First-principles data

DFT (r2SCAN) run on Ga5In3P8 in Fmm2, No. 42, Si_Ga (site 3 of 4), 20% Si-doped finished: unit cell dimension a = 7.989 Å, b-axis lattice constant = 8.035 Å, lattice parameter c = 21.87 Å, avg. dopant–NN distance (4 neighbors) = 2.287 Å, ΔV_atom/V_atom = -0.915 %